Calculated properties

At the DFT-PBEsol level, FeGeSi (space group Ima2) (no spin) (remark: doubtful) shows a DOS within ~0.4 eV of E<sub>F</sub> of 0.808 states/eV per atom. At the DFT-PBE level, TaZr<sub>3</sub>Hf<sub>2</sub>N<sub>6</sub> (space group P3m1, no. 156) (-4.5% (0001) biaxial strain, out-of-plane dimension fixed) shows a DOS within ~0.4 eV of E<sub>F</sub> of 0.297 states/eV per atom, an elastic strain energy of 107.6 meV per atom and an average in-plane normal stress (+ tensile, − compressive) of -35.90 GPa. According to optB88-vdW, WReSeTe3 (space group Pm) has a DOS within ~0.4 eV of E<sub>F</sub> of 0.447 states/eV per atom. At the DFT (LDA) level, ordered HfS<sub>0.5</sub>Se<sub>0.5</sub>Te (space group Cm, no. 8) shows a DOS within ~0.4 eV of E<sub>F</sub> of 0.222 states/eV per atom. According to DFT-PBEsol, MoSi<sub>2</sub>C<sub>3</sub> (space group P3m1, no. 156) (under biaxial strain of +1% in the (0001) plane) has a DOS within ~0.4 eV of E<sub>F</sub> of 0.341 states/eV per atom, an elastic strain energy of 3.232 meV per atom and an average in-plane normal stress (+ tensile, − compressive) of 4.716 GPa. At the DFT-PBE level, CoNiCuAl3 (space group Pm) (-1.5% biaxial strain in the (010) plane) shows a DOS within ~0.4 eV of E<sub>F</sub> of 0.376 states/eV per atom, a spin polarization P close to the Fermi level of -7.73 % and a highest spin moment of any atom of 0.625 μB. According to revPBE, FeCoB (space group Pbcm) (+1.5% uniaxial strain along [001]) has a DOS within ~0.4 eV of E<sub>F</sub> of 0.801 states/eV per atom, a spin polarization P close to the Fermi level of -41.18 % and a highest spin moment of any atom of 2.088 μB. According to DFT-r2SCAN, palladium(II) selenide (space group P4<sub>2</sub>/m, no. 84) ([110] axis strained uniaxially by -3.6%) has a DOS within ~0.4 eV of E<sub>F</sub> of 0.157 states/eV per atom. According to DFT (LDA), AlRuNb<sub>4</sub>C<sub>2</sub> (space group P-3m1, no. 164) (+4.5% [0001]/[11-20] shear strain) has a DOS within ~0.4 eV of E<sub>F</sub> of 0.477 states/eV per atom, an elastic strain energy of 7.895 meV per atom and a τ of 4.036 GPa. At the r2SCAN+D3(BJ) level, ordered MoReS<sub>0.5</sub>Se<sub>3.5</sub> (space group P3m1, no. 156) (under 2 GPa pressure) shows a DOS within ~0.4 eV of E<sub>F</sub> of 0.549 states/eV per atom. According to vdW-DF2, ordered W<sub>0.5</sub>Mo<sub>0.5</sub> (space group I4<sub>1</sub>/amd, no. 141) has a DOS within ~0.4 eV of E<sub>F</sub> of 0.630 states/eV per atom and an energy relative to the ordered Cmmm structure of -0.026 meV per atom. At the DFT (LDA) level, Ga<sub>6</sub>Ir<sub>6</sub>Mg (space group P6/mmm, no. 191) (lattice fixed to that of MgCo<sub>6</sub>Ga<sub>6</sub>) shows a DOS within ~0.4 eV of E<sub>F</sub> of 0.591 states/eV per atom. According to DFT (LDA), B6N5As (space group Cm) has a DOS within ~0.4 eV of E<sub>F</sub> of 0.107 states/eV per atom. According to DFT-PBEsol, Ta10Ge3Si3 (space group Fmm2) (+1.6% uniaxial strain along [100]) has a DOS within ~0.4 eV of E<sub>F</sub> of 0.381 states/eV per atom. At the DFT-r2SCAN level, VTaO<sub>4</sub> (space group Pmn2<sub>1</sub>, no. 31) shows a DOS within ~0.4 eV of E<sub>F</sub> of 0.350 states/eV per atom, a spin polarization P close to the Fermi level of 74.38 % and a highest spin moment of any atom of 1.435 μB. At the AM05 level, Mn2CoNi (space group Pmmm) (-2% biaxial strain in the (001) plane) shows a DOS within ~0.4 eV of E<sub>F</sub> of 1.277 states/eV per atom and a highest spin moment of any atom of 2.020 μB.